With DFT-r2SCAN, we obtain for Ni3Sb [No. 139] a shear modulus of elasticity of 80 GPa.
Calculations on Hf2OS3 [No. 11] with r2SCAN+rVV10 yield a shear modulus of elasticity of 31 GPa and a Young modulus of 80 GPa.
With r2SCAN+rVV10, we obtain for KHf2SbS6 [P-31m] a shear modulus of elasticity of 18 GPa and a Young modulus of 44 GPa.
With DFT-r2SCAN, we obtain for NaHg4 [No. 87] a shear modulus of elasticity of 5 GPa and a Young modulus of 13 GPa.
Calculations on Al2WSiON4 [No. 156] with r2SCAN+rVV10 yield a shear modulus of elasticity of 80 GPa and a Young modulus of 201 GPa.
Calculations on NiSi3P4 [No. 8] with DFT-r2SCAN yield a shear modulus of elasticity of 68 GPa and a Young modulus of 167 GPa.
Calculations on HfSeS [P3m1] with r2SCAN+D4 yield a shear modulus of elasticity of 23 GPa and a Young modulus of 56 GPa.
With DFT-r2SCAN, we obtain for CoCuAl3 [No. 164] a shear modulus of elasticity of 93 GPa and a Young modulus of 227 GPa.
With DFT-r2SCAN, we obtain for MgV2S4 [No. 58] a shear modulus of elasticity of 55 GPa and a Young modulus of 130 GPa.
With r2SCAN+rVV10, we obtain for Sn2GeI6 [No. 148] a shear modulus of elasticity of 8 GPa and a Young modulus of 21 GPa.
Calculations on CsDySb2Te5 [Pnma] with r2SCAN+rVV10 yield a shear modulus of elasticity of 13 GPa and a Young modulus of 34 GPa.
With DFT-r2SCAN, we obtain for La4Os6O19 [No. 197] a shear modulus of elasticity of 66 GPa and a Young modulus of 171 GPa.
With DFT-r2SCAN, we obtain for Mg5Ag2Sb4 [No. 82] a shear modulus of elasticity of 21 GPa and a Young modulus of 54 GPa.
Calculations on Sr3Ga2O6 [No. 139] with DFT-r2SCAN yield a shear modulus of elasticity of 61 GPa and a Young modulus of 158 GPa.
With r2SCAN+rVV10, we obtain for SbPS4 [No. 5] a shear modulus of elasticity of 8 GPa and a Young modulus of 23 GPa.
With r2SCAN+rVV10, we obtain for Hg(IO3)2 [No. 4] a shear modulus of elasticity of 17 GPa and a Young modulus of 45 GPa.
Calculations on LiScPtSi [No. 216] with DFT-r2SCAN yield a shear modulus of elasticity of 69 GPa and a Young modulus of 175 GPa.
With r2SCAN+D4, we obtain for Hf2Zr2C3Cl2 [No. 164] a shear modulus of elasticity of 42 GPa and a Young modulus of 105 GPa.
Calculations on Cu with DFT-r2SCAN yield a shear modulus of elasticity of 58 GPa and a Young modulus of 155 GPa. When it is measured, the shear modulus is 48.3 GPa (fcc) and the Young's modulus is 120 GPa (hard drawn).
With DFT-r2SCAN, we obtain for GaN [I432] a shear modulus of elasticity of 47 GPa and a Young modulus of 125 GPa. Measurements on GaN (P63mc) find a shear modulus of 120 GPa (isotropic average) and a Young's modulus of 308 GPa (single crystal).
Calculations on LaScPd2Bi2 [R3m] with DFT-PBEsol yield a shear modulus of elasticity of 37 GPa and a Young modulus of 96 GPa.
Calculations on KInSb4 [No. 62] with DFT-r2SCAN yield a shear modulus of elasticity of 14 GPa and a Young modulus of 35 GPa.
With r2SCAN+rVV10, we obtain for CaPt3S4 [No. 223] a shear modulus of elasticity of 43 GPa and a Young modulus of 116 GPa.
Calculations on B2 MnNi [No. 221] with DFT-r2SCAN yield a shear modulus of elasticity of 70 GPa and a Young modulus of 181 GPa.